{"compound": "gas-phase ion-pair formation e⁻ + ZrCl4(py) → ZrCl4⁻ + pyridine⁺ + e⁻", "system": "py: pyridine", "method": "ωB97M-V//ωB97X-D3(BJ)", "remark": "not checked against measurements", "Eth (thermochemical, 0 K) [eV]": 8.42}
{"compound": "SiH4* + Br* → SiH3* + HBr* over Mo(110) at an Br precoverage of 6.2 per nm²", "system": "1.12 nm² cell", "method": "r2SCAN+rVV10//rev-vdW-DF2", "remark": "the same calculation in rev-vdW-DF2 missed its lab check on clean surfaces' barriers; an adsorbed state may be short-lived; the barrier may be too high, as the path starts above the reactants' lowest state; only an estimate, as no saddle converged; further bonds break past the saddle", "reverse barrier referenced to the products adsorbed separately [eV]": 0.72}
{"compound": "gas-phase reaction Pt(CO)3(PH3) → Pt(CO)3 + PH3", "method": "PBE0-D3(BJ)", "initial-state Pt-P bond length for the ligand that is lost [Å]": 2.343, "total bond order to the leaving ligand (Wiberg-Mayer analysis)": 0.34, "compliance-based force constant of the bond that breaks [N/m]": 121, "q_Bader(leaving ligand) in the reactant [e]": 0.24, "vertical electronic dissociation energy (unrelaxed fragments) [kJ mol⁻¹]": 133}
{"compound": "loss of one H atom from adsorbed CH2CH to the Al/Ni-terminated NiAl(110) surface, leaving C2H2* and H*", "method": "optB88-vdW//rev-vdW-DF2", "remark": "not checked against measurements", "reaction energy with each species adsorbed separately [eV]": -0.28}
{"compound": "polar orthorhombic Hf0.5Zr0.5O2(001) thin film (space group Pca2_1) with nickel (001) top and bottom electrodes shorted together", "system": "8 cation planes thick, ordered alloy, fcc Ni strained to fit the film, abrupt single-domain model, polarization counted from cubic fluorite, at the interface that the polarization points away from", "method": "r2SCAN+rVV10", "remark": "not checked against measurements", "number of contacts per unit area between film O and electrode Ni atoms [per nm²]": 15.1, "minimum O(film)–Ni(electrode) interatomic distance d_min [Å]": 1.87, "mean contact distance d(O_film–Ni_electrode) [Å]": 1.96, "number of contacts per unit area between film Hf and electrode Ni atoms [per nm²]": 9.5, "minimum Hf(film)–Ni(electrode) interatomic distance d_min [Å]": 2.75, "mean contact distance d(Hf_film–Ni_electrode) [Å]": 3.15}
{"compound": "atomistic model 4 of SiO2 on the basal planes of 4H-SiC", "system": "C atom (bonded to 4 Si at 1.85 to 1.90 Å; 2.6 Å from the defect's centre; 1.4 Å into the 4H-SiC from the interface at the Si face (0001) of 4H-SiC) at a C dangling bond (backed by three Si, a C adatom on the hollow site) (charge 0; spin moment 1 μB; 0.4 Å into the amorphous SiO2 from the interface at the Si face (0001) of 4H-SiC) in a stack", "method": "HSE06 ΔSCF", "remark": "atoms' shifts narrowly missed their lab check; one small model of the interface; the mean of any spin-split line", "shift in the carbon 1s core-electron binding energy from its mean inside the pristine 4H-SiC [eV]": -0.23}
{"compound": "free-standing TiO2 in the rutile structure (P42/mnm, (001) slab, thickness = 10 cation layers)", "system": "2×2 cell, with 2 NH3 taken up on each face per 84 Å² cell", "method": "one-shot HSE06 on r2SCAN+rVV10 orbitals and geometries", "remark": "not checked against measurements", "E_surf (mean of both faces, relative to the crystal and free NH3 at 0 K) [J/m2]": 0.88, "binding energy per adsorbed NH3 relative to the pristine film (negative for favorable binding) [eV]": -1.136}
{"compound": "reaction Rh(MeCp)(chd)* + O* → Rh(cyclo[C(CH2)CHCHCHCH])(chd)* + OH* on Rh(211)", "system": "chd: 1,3-cyclohexadiene", "method": "harmonic transition-state theory on RPBE//rev-vdW-DF2", "remark": "a bond is so stretched that an adsorbate may be little more than its pieces", "log10 of the reverse rate constant in s⁻¹ at 300 °C, per site at unit coverages": -11.1}